formula	space group	system	theory	result
Al1 N3 Sc1 Y1	Amm2	at 8 GPa	r²SCAN	maximum distance from Al to its first-shell neighbors 2.256 Å; relative volume variation -4.556 %
Al1 As2 In2 P1	Cm	at 2 GPa	GGA-PBE	maximum distance from Al to its first-shell neighbors 2.481 Å; relative volume variation -3.144 %
Al5 Co1 Cu1	Cm	-1% (010) biaxial strain	GGA-PBEsol	maximum distance from Al to its first-shell neighbors 2.969 Å; (010) out-of-plane strain 1.212 %
In3AlGaAs5	Cm	+0.5% uniaxial strain along [010]	GGA-PBEsol	maximum distance from Al to its first-shell neighbors 2.488 Å; avg. transverse strain ε_T -0.134 %